DFT (r2SCAN) run on indium arsenide (space group #216), shear plane (110), shear direction [1-10], remaining stresses zero finished: distance between the In-As neighbours that the load stretches most (at 38.5% shear strain) = 2.688 Å, distance between the In-As neighbours that the load stretches most (at 42% shear strain) = 2.693 Å, distance between the In-As neighbours that the load stretches most (at 45.5% shear strain) = 2.698 Å, distance between the In-As neighbours that the load stretches most (at 49% shear strain) = 2.704 Å, distance between the In-As neighbours that the load stretches most (at 52.5% shear strain) = 2.709 Å